The (010) surface of CaAg2GeF8 (space group Cmmm) (7.6 Å film) was studied in DFT (r2SCAN), where its ionization energy equals 6.52 eV.
A lead atom occupying a tin lattice site (Pb(Sn)) in UAu2Sn (space group #166) (1 in 8) was studied in DFT (PBEsol), where its substitution energy equals 0.61 eV.
Within DFT (r2SCAN), a tungsten atom occupying a zirconium lattice site (W(Zr)) in HfZrCGe (space group #187) (1 in 8) is found to have a lattice constant a of 3.301 Å, a lattice constant c of 13.49 Å, a mean distance from the doped site to its 3 nearest neighbours of 2.177 Å and a change in volume per atom of -1.706 %.
Within DFT (PBEsol), a neutral silver monovacancy (V(Ag)) in AgCuO2 (space group #194) (32-atom cell) is found to have a density of states within about 0.4 eV of the Fermi level of 0.649 states/eV per atom, a spin polarisation near the Fermi level of 16.77 %, a net spin moment of the cell of 10.44 μB and a largest spin moment on one atom of 0.625 μB.
Within SevenNet-l3i5 (machine-learned potential), a neutral molybdenum-on-tin antisite (Mo(Sn)) (9-fold site) in MoSn5 (space group #140) (24-atom cell, Mo-rich) is found to have a defect formation energy of 0.78 eV.
Within DFT (PBEsol), Zr4RuRh (space group #123) is found to have a lowest optical phonon at the zone centre (negative if imaginary) of 71.43 cm⁻¹.
The (11-20) surface of InAl3Sb4 (space group R3m) (4.4 Å film) was studied in hybrid DFT (HSE06), where its calculated band gap equals 1.97 eV.
Within r2SCAN+rVV10+SOC, the (11-20) face of WTi2SiC4 (space group #156) (8.1 Å film) (remark: doubtful: it includes the strain energy of another functional's geometry) is found to have a surface energy of 2.21 J/m2.
Within PET-OMAD-S (machine-learned potential), CaCu2Al (space group #194) is found to have an energy of formation of -0.24 eV/atom.
The (110) face of Hf2MoPd (space group #123) (9.3 Å film) was studied in DFT-LDA, where its density of states within about 0.2 eV of the Fermi level equals 1.101 states/eV per atom.
Ta5WPt2 (space group #115) was studied in DFT (r2SCAN), where its density of states within about 0.4 eV of the Fermi level equals 0.911 states/eV per atom and its energy of mixing from W3Pt and Ta3Pt in the Pm-3n structure equals -5.646 meV/atom.
Within hybrid DFT (HSE06), K5CoPoO2 (space group #123) (remark: doubtful) is found to have a calculated widest gap near the Fermi level of 1.972 eV.
Within hybrid DFT (HSE06), a neutral gallium monovacancy (V(Ga)) (next to 2 N) in Ga4NAs3 (space group #38) (32-atom cell, from the pure elements) (remark: doubtful: it includes the strain energy of another functional's geometry) is found to have a defect formation energy of 2.19 eV.
The (001) face of ordered Mg0.5Zn0.5Te (space group #62) (11.5 Å film) was studied in HLE16, where its ionization energy equals 6.15 eV.
ordered Zr0.5Ti0.5Te2 (space group #10) was studied in PBEsol+DMFT, where its largest lasting moment of a d shell in the paramagnet equals 0.110 μB and its largest instantaneous moment of a d shell equals 1.535 μB.
Fe5Rh (space group #12) was studied in MACE-MPA-0 (machine-learned potential), where its lowest optical phonon at the zone centre (negative if imaginary) equals 138.9 cm⁻¹.
An aluminum atom occupying an indium lattice site (Al(In)) in Mg6In2N (space group #123) (1 in 8) was studied in DFT (r2SCAN), where its density of states within about 0.4 eV of the Fermi level equals 0.296 states/eV per atom.
Within rSCAN, Ca4MgTe5 (space group #166) is found to have a calculated band gap of 1.92 eV.
Within r2SCAN+D3(BJ), Pt3TeS5 (space group Cm) is found to have a mean distance from S to its 3 nearest neighbours of 2.407 Å.
Within DFT (PBEsol), MgTiN2 (space group #166) is found to have a calculated smallest direct gap of 1.437 eV.
The (0001) face of NiSe (space group #176) (5.6 Å film) was studied in GAM (remark: doubtful: it includes the strain energy of another functional's geometry), where its surface energy equals 0.32 J/m2.
Within PET-MAD-S 1.6 (machine-learned potential), an antimony atom occupying a silicon lattice site (Sb(Si)) (site 2 of 2) in ordered Mg0.5Hg0.5SiAs2 (space group #82) (1 in 16) is found to have a substitution energy of 1.15 eV.
A neutral uranium monovacancy (V(U)) in UGeTe (space group #139) (30-atom cell) was studied in DFT (PBEsol), where its mean outward shift of the defect site's first shell of neighbours equals -0.090 Å and its largest shift of a host atom equals 0.171 Å.
A neutral titanium-on-platinum antisite (Ti(Pt)) in Ti3Pt2NiSi3 (space group #44) (36-atom cell) was studied in DFT (PBEsol), where its net spin moment of the cell equals 3.997 μB and its largest spin moment on one atom equals 1.135 μB.
A germanium atom occupying an indium lattice site (Ge(In)) (site 3 of 7) in In7NP6 (space group #8) (1 in 21) was studied in DFT (r2SCAN), where its lattice constant a equals 7.074 Å, its lattice constant b equals 4.083 Å, its lattice constant c equals 23.50 Å, its mean distance from the doped site to its 4 nearest neighbours equals 2.370 Å and its change in volume per atom equals -0.542 %.
A neutral boron interstitial (B(i)) in rhombohedral BN (64-atom cell, B-rich) was studied in hybrid DFT (HSE06) (remark: doubtful: it includes the strain energy of another functional's geometry), where its defect formation energy equals 6.30 eV.
Within PET-OMAD-S (machine-learned potential), the (10-10) surface of LaAg3In2 (space group P63/mmc) (4.1 Å film) is found to have a surface energy of 0.90 J/m2.
Within DFT-LDA, the (001) face of ordered Ba0.5Ca0.5 (space group #129) (9.0 Å film) is found to have a work function of 0.71 eV.
The (001) face of CaMg4Ag2 (space group #136) (4.5 Å film) was studied in hybrid DFT (HSE06) (remark: doubtful: it includes the strain energy of another functional's geometry), where its surface energy equals 0.78 J/m2.
A sulfur atom occupying a bromine lattice site (S(Br)) (next to 3 Mn) in MnFeBr4 (space group #166) (1 in 16) was studied in DFT (r2SCAN) (remark: doubtful: it includes the strain energy of another functional's geometry), where its substitution energy equals 1.19 eV.
An arsenic atom occupying an antimony lattice site (As(Sb)) in Ca6NiSb2 (space group #189) (1 in 12) was studied in DFT (r2SCAN), where its substitution energy equals -0.17 eV.
The (10-10) face of Fe2Co2PtNi (space group #164) (3.5 Å film) was studied in hybrid DFT (HSE06), where its density of states within about 0.2 eV of the Fermi level equals 0.319 states/eV per atom, its spin polarisation near the Fermi level equals -17.67 % and its largest spin moment on one atom equals 3.358 μB.